HSE06 with spin–orbit coupling gives holes in ZnBeTe2 (space group I-42d) a Seebeck coefficient (1e+18 cm⁻³ doping, 900 K) of 600 μV/K, a Seebeck coefficient (1e+19 cm⁻³ doping, 900 K) of 402 μV/K, a Seebeck coefficient (1e+20 cm⁻³ doping, 900 K) of 215 μV/K and a Seebeck coefficient (1e+21 cm⁻³ doping, 900 K) of 82 μV/K.
r2SCAN with spin–orbit coupling gives holes in La(SeO3)F (space group P21/m) a Seebeck coefficient (1e+18 cm⁻³ doping, 900 K) of 771 μV/K, a Seebeck coefficient (1e+19 cm⁻³ doping, 900 K) of 573 μV/K, a Seebeck coefficient (1e+20 cm⁻³ doping, 900 K) of 375 μV/K and a Seebeck coefficient (1e+21 cm⁻³ doping, 900 K) of 181 μV/K.
HSE06 with spin–orbit coupling gives electrons in La2SnS5 (space group Pbam) a Seebeck coefficient (1e+18 cm⁻³ doping, 900 K) of -260 μV/K, a Seebeck coefficient (1e+19 cm⁻³ doping, 900 K) of -269 μV/K and a Seebeck coefficient (1e+20 cm⁻³ doping, 900 K) of -122 μV/K.
r2SCAN with spin–orbit coupling gives negative charge carriers (e⁻) in CaBiGaB2O7 (space group Cmm2, no. 35) a Seebeck coefficient (1e+18 cm⁻³ doping, 900 K) of -737 μV/K, a Seebeck coefficient (1e+19 cm⁻³ doping, 900 K) of -538 μV/K, a Seebeck coefficient (1e+20 cm⁻³ doping, 900 K) of -340 μV/K and a Seebeck coefficient (1e+21 cm⁻³ doping, 900 K) of -145 μV/K.